OH-terminated α-cristobalite SiO$_{2}$(101), 4.9 single SiOH/nm², reaction O-BH2* + O3 → O-BH(OOOH)* (oxidant's insertion; following O-H* + BH3 → O-BH2* + H2; the grafted B is bonded to one O of the surface), lateral cell area of 1.63 nm² by r2SCAN+rVV10 -> r(B-O), bond formed, in the product geometry 1.38 Å, r(H-O), bond formed, in the product geometry 0.98 Å
bare wurtzite ZnO(10-10), reaction BCl3 → BCl2* + Cl* (dissociative adsorption), 1.34 nm² cell by r2SCAN+rVV10 -> length of the new boron–oxygen bond in the reaction product 1.33 Å, length of the new chlorine–zinc bond in the reaction product 2.30 Å